Within PET-OMAD-S (machine-learned potential), a neutral barium monovacancy (V(Ba)) (next to 8 Au and 4 Si) in Ba2Au3Si (space group No. 25) (24-atom cell, from the pure elements) is found to have a formation enthalpy of 3.16 eV.
Within N12, a neutral oxygen monovacancy (V(O)) (site 1 of 3) in beta-Ni2P2O7 (33-atom cell, from the pure elements) (remark: not the ground state; doubtful: it includes the strain energy of another functional's geometry) is found to have a formation enthalpy of 3.39 eV.
Within MS-PBEl, a neutral nitrogen monovacancy (V(N)) in InAlNSb (space group No. 156) (36-atom cell, from the pure elements) (remark: doubtful: it includes the strain energy of another functional's geometry) is found to have a formation enthalpy of 0.01 eV.
A neutral Ti vacancy in TiTaPt2Al4 (space group Pmm2) (32-atom cell, from the pure elements) was studied in r2SCAN meta-GGA, where its formation enthalpy equals 1.38 eV.
A neutral boron interstitial (B(i)) in PtCo7Si3Ge (space group No. 6) (24-atom cell, from the pure elements) was studied in r2SCAN meta-GGA, where its formation enthalpy equals 1.04 eV.
Within rev-vdW-DF2, a neutral Pd vacancy (site 1 of 2) in Pd6InSb (space group P-6m2) (24-atom cell, from the pure elements) (remark: doubtful: it includes the strain energy of another functional's geometry) is found to have a formation enthalpy of 0.84 eV.
A neutral Y vacancy (9-fold site) in Y5InAl2 (space group Fmmm) (32-atom cell, from the pure elements) was studied in PET-OMat-S (machine-learned potential), where its formation enthalpy equals 2.30 eV.
A neutral tellurium monovacancy (V(Te)) (next to 3 La, 1 Sc and 2 Y) in La3Y2ScTe6 (space group No. 12) (36-atom cell, from the pure elements) was studied in GGA-PBEsol, where its formation enthalpy equals 3.75 eV.